Crystal, Symmetry, Method, Remark, Energy of mixing from NbIrCo and TiIrCo in the P63/mmc structure [meV/atom]
TiNbIr2Co2, Amm2, SOGGA, doubtful: it includes the strain energy of another functional's geometry, -4.799